Simulation summary

With HSE06 + one-dimensional multiphonon theory, we obtain for a Nᵢ-Hᵢ pair in monoclinic HfO₂ [P2₁/c, No. 14] (net magnetization 1 μB (q = +1), 0 μB (q = 0), metastable geometry for q = 0) (remark: one charge is never the lowest (negative U); the host also self-traps holes; near or past the s-wave limit, so it only shows fast capture; depends on where the coupling is taken; such values missed their lab check badly, and real capture can be far faster) a direct multiphonon-emission cross section for valence-band hole capture at room temperature, q = 0 of 1.4e-15 cm², a direct multiphonon-emission cross section for valence-band hole capture at 150 K, q = 0 of 1e-15 cm², a direct multiphonon-emission cross section for valence-band hole capture at 450 K, q = 0 of 2e-15 cm², a hole trapping coefficient at room temperature via direct multiphonon emission, trap charge state 0 prior to capture of 9.1e-09 cm³/s and an Ea(σp) near 300 K, q = 0 before capture of 0.02 eV.